Simulation summary

1. Zr2PtGe in P21/m: r2SCAN meta-GGA avg. Bader charge (Zr) 1.66 e, avg. Bader charge (Pt) -2.10 e, avg. Bader charge (Ge) -1.22 e